Computed values

According to DFT (r2SCAN), interstitial H near the interface of amorphous Al2O3 on amorphous SiO2 (3.6 Å into the amorphous SiO2 from interface 2, bonded to 1 O at charge +1, bonded to 1 Si at charge -1) (remark: one site in one model; a metastable level in HSE06; a lower state of another sort isn't counted; the same calculation in HSE06 missed its lab check) has a transition level above valence band of amorphous Al2O3 (+1/0) of 4.01 eV and a transition level above valence band of amorphous Al2O3 (0/-1) of 2.35 eV.